First-principles data

Formula & Space group & Theory & Result \\
\hline
ordered Hf$_{0.5}$Ti$_{0.5}$C & R$\bar{3}$m, no. 166 & r²SCAN & phonon-limited resistivity at 300 K along the best direction in r2SCAN 13.00 μΩ cm; ratio of the highest to the lowest resistivity by direction in r2SCAN 1.1; phonon-limited resistivity at 77 K by Ziman's formula in r2SCAN 0.78 μΩ cm; rise of the phonon-limited resistivity with temperature at 300 K in r2SCAN 0.52 % per K; Drude lifetime of the electrons at 300 K 25.0 fs; plasma energy in r2SCAN 3.76 eV \\
Ba$_2$H$_3$I & P$\bar{3}$m1, no. 164 & r2SCAN+rVV10 & calculated least direct gap 3.11 eV \\